First-principles data

Sc$_5$As$_4$S in Immm, No. 71 / DFT (r2SCAN) / formation energy per atom: -1.7 eV atom⁻¹
Na2In2GeSe6 in Cc / DFT (r2SCAN) / formation energy per atom: -0.8 eV atom⁻¹